TASK run on near-interfacial nitrogen vacancy in the Si4O5N2/Si(001) system, 3.0 Å from interface 2 in a-Si4O5N2, coordinated by 3 Si (remark: one site in one model; the defect moves or rebonds away from this site; its rebonding leaves an atom further out short of a bond; the same calculation in HSE06 missed its lab check) finished: U_eff (q = 0) = 0.31 eV
DD-PBE0 on HSE06 geometries run on beta-Ga2O3 (C2/m), Fe on Ga's site next to Mg on Ga's site, charge -1, spin 5/2, on the Ga site with 6 O at a mean 2.00 Å and the Ga site with 6 O at a mean 2.00 Å, about C1 symmetry, nucleus: O with 2 Ga at 1.84 to 1.97 Å, 1 Fe at 2.07 Å and 1 Mg at 2.14 Å, 2.07 Å from the atom with the most spin (remark: the sign means little, as η is near 1) finished: ¹⁷O quadrupolar coupling constant CQ = -3.41 MHz
r²SCAN run on HfAl3 (#139), unsupported (112) film with a thickness of 0.94 nm, made, D0₂₂ structure, 4 atomic layers finished: Fermi-level DOS per atom = 0.391 states/(eV atom)
r²SCAN run on c-Ge (Fd-3m) containing 1.4×10²¹ O atoms per cm³ on lattice sites (3.12 at.%), periodic array of neutral dopants, at the undoped r2SCAN lattice, site symmetry mm2, no spin-orbit coupling, conduction band edge taken at L (remark: not checked against measurements; the band edge that is followed isn't the host's outermost in this method) finished: theoretical intrinsic band gap of the host material = 0.448 eV
binary-encounter-Bethe (BEB) theory on Hartree-Fock orbitals with an ωB97M-V threshold run on gaseous Co(CO)2(NO)(NMe3), name: dicarbonyl(nitrosyl)(trimethylamine)cobalt (remark: not checked against measurements; its ionization threshold is unsure; spin-contaminated) finished: maximum of the total ionization cross section σ_ion(E) for electron collisions = 20.2 Å², E(σ_max) for electron-impact ionization = 94 eV
r²SCAN run on diamond-cubic germanium, Al substitutional (AlGe), at the measured lattice, charge -1, Td symmetry, atom: the defect's Al, with 4 Ge as neighbours finished: largest eigenvalue of the on-site force-constant matrix (all other atoms held fixed) = 11.3 eV/Å², self-force constant along the middle principal axis with the rest of the lattice frozen = 11.3 eV/Å², on-site force constant along the softest direction (all other atoms fixed) = 11.2 eV/Å²
optB88-vdW//rev-vdW-DF2 run on surface reaction CH3CH(CH3)OH_ads → CH3C(CH3)OH_ads + H_ads on Rh(111) with 3.0 × 10¹⁴ cm⁻² of preadsorbed PF3, surface cell area 1.01 nm² (remark: the same calculation in rev-vdW-DF2 missed its lab check on clean surfaces' barriers) finished: transition-state energy relative to the adsorbed reactant = 0.90 eV, difference in gas-referenced transition-state energy between the covered and clean surfaces (covered − clean) = -0.22 eV
one-shot HSE06 on r²SCAN+rVV10 orbitals and geometries run on m-Hf0.5Zr0.5O2 (-111) slab in vacuum (P21/c, 6 cation layers), Hf and Zr in alternate planes, with 2 H2O taken up on each face, doped with 1 Sr for Hf and 1 O vacancy per 44 Å² cell, dopants in the middle layers (remark: not checked against measurements; sensitive to the arrangement of H; the k-mesh can miss a band edge) finished: surface ionization energy, face with the higher undoped-film vacuum level = 7.27 eV, ionisation potential at the surface with the lower vacuum level before doping = 7.35 eV, EA on the side with the higher vacuum level before dopant incorporation = 2.10 eV, electron affinity at the face with the lower vacuum level before doping = 2.17 eV, theoretical VBM–CBM gap (counting any surface states) = 5.18 eV
HSE06 on r²SCAN geometries run on amorphous In-Ga-O with In:Ga = 2:1, O atom (bonded to 3 In and 1 Ga; 3.59 Å from the defect) at interstitial H (charge +1; as a hydroxyl; nearest metals In at 2.3 Å, Ga at 2.4 Å, Ga at 2.7 Å, In at 3.0 Å and In at 3.2 Å) (remark: such values missed their lab check; a learned potential made the glass) finished: ¹⁷O quadrupole coupling constant (C_Q) = -2.41 MHz
HSE06 + transition-state theory with a kT/h prefactor run on normal Si-N bond in the near-interface region of the Si3N4/Si(001) stack, 1.7 Å into the amorphous Si3N4 from interface 2, total charge 0, reaction: among the atoms of Si-N + H2, a step that breaks H-H and forms Si-H and N-H (remark: one path at one site in one model; a more direct path may be much lower; not checked against measurements) finished: log10 of the ZPE-corrected forward rate constant in s⁻¹ at 125 °C = -17.9, log10 of the ZPE-corrected forward rate constant in s⁻¹ at 400 °C = -5.1, log10 of the ZPE-corrected reverse rate constant in s⁻¹ at 125 °C = -0.4, log10 of the ZPE-corrected reverse rate constant in s⁻¹ at 400 °C = 5.2
r²SCAN run on antipolar orthorhombic (Pbca) Hf0.5Zr0.5O2 with Ba on 6.25% of the cation sites and W on 6.25% of the cation sites, stress-free, one quasi-random Hf14Zr14Ba2W2O64 cell (remark: not checked against measurements) finished: smallest pseudocubic lattice constant = 5.083 Å, intermediate axis length of the pseudocubic unit cell = 5.135 Å, longest pseudocubic lattice parameter = 5.271 Å
harmonic transition-state theory on RPBE//rev-vdW-DF2 run on reaction CuCl* → Cu* + Cl* on Al-terminated θ-CuAl2(001) precovered with 19.2 H per nm², surface cell area 1.46 nm² (remark: the surface itself rearranges; the barrier may be too high, as the path starts above the reactants' lowest state; the saddle has no imaginary mode on a rigid slab; the layer rearranges into a higher form than its reference, and a lower one may exist; the saddle is mainly another motion than the bond's breaking) finished: 300 °C reverse rate constant per site at unit coverages, log10(k/s⁻¹) = 5.0
r²SCAN run on amorphous Ga-Zn-O with Ga:Zn = 5:1, O atom (bonded to 3 Ga; 2.82 Å from the defect) at an O vacancy (charge 0; the missing O was bonded to 2 Ga and 1 Zn; nearest metals Ga at 1.4 Å, Ga at 1.6 Å, Zn at 2.3 Å, Ga at 2.8 Å and Ga at 3.2 Å) (remark: such values missed their lab check; a learned potential made the glass) finished: ¹⁷O quadrupole coupling constant (C_Q) = 5.18 MHz, η (EFG) = 0.32
rev-vdW-DF2 run on unmodified copper (110), ordered monolayer of the phosphonic acid C10H6F17O3P (R-PO(OH)2 → RPO3H* + ½ H2, R = 1H,1H,2H,2H-perfluorodecyl), 2-molecule cell, 3.19 molecules/nm² (remark: this kind of calculation missed its lab check) finished: monolayer height, measured from the uncoated surface's highest atom to the molecules' highest atom with H omitted = 13.7 Å
PBEsol on HSE06 geometries run on diamond (carbon), Sb substitutional (SbC), charge 0, spin 1/2, about C3v symmetry, nucleus: C with 4 C at 1.53 to 1.55 Å, 4.39 Å from the atom with the most spin, mean of 3 alike (remark: the cell is far too small for this state) finished: ¹³C Fermi contact term a = 39.4 MHz, dipolar part of the ¹³C hyperfine interaction, (A∥ − A_iso)/2 = 0.40 MHz, net spin within the atom's Voronoi cell = 0.009 electrons
RPBE on r²SCAN geometries run on vanadium nitride (VN) (#187), solute Os atoms, element-rich limits at μi = μi(pure element) or where a vacancy formation energy reaches zero, other compounds neglected (remark: the same calculation in r2SCAN missed its lab check; this route is in doubt) finished: equilibrium activation energy for diffusion by the N vacancy mechanism, relative to its most stable site (V-rich limit) = 7.15 eV, Q (V_N mechanism, equilibrium, N-rich, from the most stable site) = 12.99 eV
r²SCAN+rVV10 run on Si(100)-(2×1):H with one H bonded to each Si of every dimer, band of the torsion of CH3 bonded to C (mixed with the skeletal bend at N bonded to two C and Hf; 2 modes per cell) at the reacting site after the step Si-H* + Hf(NEt2)4 → Si-Hf(NEt2)3* + HNEt2, cell area 1.2 nm² (remark: the product may have lower forms; less sure, as it couples to atoms that were held) finished: harmonic band position averaged over modes with intensities as weights = 314 cm^-1, harmonic band position after H → D exchange = 266 cm^-1
transition-state theory on RPBE//r²SCAN+rVV10 run on amorphous SiO2 with 4.1 OH per nm², reaction O-H* + SiMe2Cl2 → O-SiMe2Cl* + HCl (first ligand exchange), 1.45 nm² cell (remark: r2SCAN+rVV10 missed its lab check on barriers; one patch of a glass that a learned potential made) finished: log10 of the pseudo-first-order rate constant (s⁻¹) for reaction of a free site with the gas at 1 Torr and 100 °C = -19.0, log10 of the pseudo-first-order rate constant (s⁻¹) for reaction of a free site with the gas at 1 Torr and 200 °C = -14.9, log10 of the pseudo-first-order rate constant (s⁻¹) for reaction of a free site with the gas at 1 Torr and 300 °C = -12.2, log10 of the pseudo-first-order rate constant (s⁻¹) for reaction of a free site with the gas at 1 Torr and 400 °C = -10.3
r²SCAN run on sphalerite-type ZnS with Mg occupying 25% of the cation sublattice, fully relaxed, single Zn36Mg12S48 SQS (remark: not checked against measurements) finished: ΔE vs. wurtzite (B4) = 0.5 meV per formula unit
PBEsol on HSE06 geometries run on ZrSiO4 (I41/amd), vacancy of O next to a vacancy of O, charge -3, spin 1/2, about C1 symmetry, nucleus: Si with 3 O at 1.70 to 1.73 Å, 2.75 Å from the atom with the most spin finished: net spin within the atom's Voronoi cell = 0.087 electrons
LDA run on BaZrO3 perovskite (2 Bi_Ba + 1 Ba vacancy per 8 f.u.), minimum-energy configuration among those sampled, fully optimized, P4mm symmetry, a ≤ b ≤ c in pseudocubic notation (remark: the same calculation in PBEsol on the r2SCAN+rVV10 structure missed its lab check) finished: clamped-ion permittivity ε∞,a = 4.98, ε∞ along b = 4.98, c-axis electronic dielectric constant = 4.99
RPBE//rev-vdW-DF2 run on Mo–Br bond cleavage in adsorbed MoBr on Mo(111), leaving Mo* and Br* (remark: only an estimate, as no saddle converged) finished: transition-state energy relative to the adsorbed reactant = 0.42 eV
r²SCAN run on amorphous In-Zn oxide (In:Zn = 1:3), O atom (bonded to 4 Zn; 3.72 Å from the defect) at an O vacancy with one H 2.2 Å away (charge -1; as H on metal; the missing O was bonded to 1 In and 3 Zn; the metals nearest to the vacant site are Zn at 1.6 Å, In at 1.9 Å, Zn at 2.1 Å, Zn at 2.2 Å and Zn at 3.2 Å) (remark: not checked against measurements; a learned potential made the glass; the structure isn't a minimum in HSE06; it may ionize in a larger cell; metals trap two of the electrons, and in HSE06 such forms are almost never as stable as charge +1; without the cell's charged background, about 0.2 eV higher per unit of positive charge; with the core hole its sign may differ) finished: O 1s BE shift (initial state only) vs. mean O BE of the defect-free film = -0.07 eV, initial-state contribution to the O 1s binding energy shift, referenced to the same atom with no defect present = -0.07 eV
r²SCAN ΔSCF on r²SCAN+rVV10 geometries run on bare MgO(100) surface, O atom (bonded to C and Ti, and to Mg of the surface; one of 4 alike) of intact adsorbed Ti(OiPr)4, surface coverage 0.57 nm⁻² (remark: its lab check passed, but had no case like this) finished: binding energy Eb of the oxygen 1s level with respect to the vacuum level of the surface without adsorbates (calibrated to one measured line) = 535.47 eV, ΔBE(O 1s) vs. the substrate peak = 1.60 eV, initial-state O 1s chemical shift referenced to the substrate signal = 1.81 eV, screening component of the substrate-referenced oxygen 1s binding-energy shift = -0.21 eV